First-principles data

Formula & Space group & Case & Method & Remark & Formation energy from the elements [eV per atom] \\
\hline
ZrNiCuAl & P-6m2 & - & HSE06 & doubtful: it includes the strain energy of another functional's geometry & -0.50 \\
GeTiTe3 & R-3 & sheet, 1 layer & LDA & doubtful & -0.31 \\
ordered Mg$_{0.25}$Cd$_{0.25}$Zn$_{0.5}$Se$_{0.75}$S$_{0.25}$ & Cm & - & PBEsol & - & -0.79 \\
Yb2Ni4SnPb & P4/mmm & - & AM05 & doubtful: it includes the strain energy of another functional's geometry & -0.15 \\